- triclinic Fe4Co6NiPd5 (space group #2): HSE06 net moment 1.69 μB per atom
- tetragonal Mg5CrNi2O8 (space group #123): PBEsol calculated band gap 0.00 eV